Simulation summary

[PBEsol] BaNiPdP4 (I-4m2): volume = 18 Å³/atom
[DD-RSH-CAM] Ba2HfSe4 (P21/m), Zr substituting for Hf, 1 in 4: calculated widest gap near the Fermi level = 3.680 eV, calculated gap between filled and empty levels = 3.680 eV
[HSE06] (0 0 1) HfIn2 surface (I41/amd), 20.1 Å film: work function = 3.8 eV
[DD-PBE0] InGa2Al5P8 (Pm), boron dopant on an aluminum site (B(Al)) (site 3 of 5), 1 in 10: calculated widest gap near the Fermi level = 1.967 eV, calculated gap between filled and empty levels = 1.967 eV
[HSE06] wadsleyite (dimagnesium silicate), gallium dopant on a silicon site (Ga(Si)), 1 in 4: calculated widest gap near the Fermi level = 4.497 eV, calculated gap between filled and empty levels = 1.669 eV, net spin moment of the cell = 1 μB, largest spin moment on one atom = 0.766 μB; vs lab value: undoped Mg2SiO4 (forsterite, Pnma): optical gap = 7.5 eV (single crystal, onset of absorption, possibly excitonic, band gap may be higher, optical transmission)
[LDA] In2Al2NP3 (Pmm2), neutral nitrogen-on-phosphorus antisite (N(P)) (site 1 of 2), 32-atom cell, from the pure elements (remark: doubtful: it includes the strain energy of another functional's geometry): formation energy = 0.1 eV
[PBEsol] trihafnium tetranitride (Hf3N4) (R-3m): formation energy = -1.7 eV/atom
[GAM] ordered HfS1.5Se0.5 (Pm), two-dimensional structure, 1 layer (remark: doubtful): ionization energy = 6.0 eV
[r2SCAN] (1 1 0) Sr4GaBi surface (C2/c), 15.1 Å film: mean distance to the nearest neighbour = 3.241 Å, distance between the film's outermost nuclei = 12.41 Å, shortest distance between two atoms = 3.138 Å
[HSE06] (1 1 0) Y3CoTe surface (P21/m), 13.8 Å film: work function = 3.1 eV
[N12] Au5Cu (P-62m), neutral gold vacancy (V(Au)) (next to 10 Au and 2 Cu), 36-atom cell: density of states within about 0.4 eV of the Fermi level = 0.319 states/eV per atom
[MACE-MPA-0 (machine-learned potential)] Ba5Nb4O15 (P-3m1), scandium dopant on a barium site (Sc(Ba)) (site 3 of 3), 1 in 5: substitution energy = -0.2 eV
[PBEsol] RbHgBiBr6 (P312), neutral F interstitial, 27-atom cell: largest shift of a host atom = 1.839 Å
[PBEsol] GdBiO3 (Cm), nitrogen dopant on an oxygen site (N(O)) (site 4 of 4), 8.33% N: net spin moment of the cell = 29 μB, largest spin moment on one atom = 6.845 μB
[r2SCAN] (0 1 0) Sc3Mn2PdGe3 surface (Amm2), 11.3 Å film (remark: not the ground state; doubtful): surface energy = 1.7 J/m2
[PBEsol] Mg3PdZn (C2/m), (001) surface, 11.3 Å film: surface energy = 1.1 J/m2
[HSE06] Y2Ir4CoSi3 (P-4m2), palladium dopant on an iridium site (Pd(Ir)) (site 1 of 3), 1 in 16: density of states within about 0.4 eV of the Fermi level = 0.386 states/eV per atom, spin polarisation near the Fermi level = 0.21 %, net spin moment of the cell = 8.571 μB, largest spin moment on one atom = 2.228 μB
[OFR2] Rh3Ni2CuAl6 (C2/m), silver dopant on a rhodium site (Ag(Rh)) (site 1 of 2), 1 in 9: density of states within about 0.4 eV of the Fermi level = 0.433 states/eV per atom
[SG4] Y3SnGe3 (Cmcm): volume = 22 Å³/atom
[WC] Ca2Au3Sn2 (C2/m), neutral Ca vacancy (next to 7 Au, 1 Ca and 6 Sn), 42-atom cell, from the pure elements (remark: doubtful: it includes the strain energy of another functional's geometry): formation energy = 3.1 eV
[HSEsol] (1 0 0) LaHS2 surface (P21/m), 15.6 Å film (remark: doubtful: it includes the strain energy of another functional's geometry): surface energy = 0.6 J/m2
[r2SCAN] CdZn3S2Se2 (Cm): mean electron effective mass = 0.15 m_e
[r²SCAN+SOC] MgTi2Nb (P4/mmm), zirconium dopant on a titanium site (Zr(Ti)), 1 in 16 (remark: doubtful: it includes the strain energy of another functional's geometry): substitution energy = 0.1 eV
[HSE06] K2PbO3 (Cmc21), P substituting for O (next to 2 Pb), 1 in 18: calculated widest gap near the Fermi level = 1.518 eV, calculated gap between filled and empty levels = 1.518 eV, net spin moment of the cell = 1 μB, largest spin moment on one atom = 0.595 μB
[SevenNet-l3i5+D3(BJ) (machine-learned potential)] Nb2Co2GaSb (I-42d): bulk modulus = 177 GPa
[SG4] (0 1 0) Hf2NiGe2 surface (C2/m), 3.9 Å film: density of states within about 0.2 eV of the Fermi level = 0.705 states/eV per atom
[r2SCAN] HfZr3Nb (P-1), (010) surface, 14.0 Å film: work function = 3.7 eV
[PBEsol] Na2CdPbO4 (P2/m), neutral sodium vacancy (V(Na)) (site 2 of 2), 32-atom cell, from the pure elements: formation energy = 3.6 eV
[HSE06] Sc2HfIn (P4/mmm), lutetium dopant on a scandium site (Lu(Sc)), 1 in 16: density of states within about 0.4 eV of the Fermi level = 0.743 states/eV per atom
[r2SCAN] Sr2ZnGeN (P-1): density of states within about 0.4 eV of the Fermi level = 0.524 states/eV per atom
[PBEsol] PtAu2Cu4 (I4/mmm), neutral Cu interstitial, 28-atom cell: density of states within about 0.4 eV of the Fermi level = 0.332 states/eV per atom
[r2SCAN] ZnMn2SnO6 (R3), neutral manganese-on-tin antisite (Mn(Sn)), 40-atom cell, from the pure elements: formation energy = -0.9 eV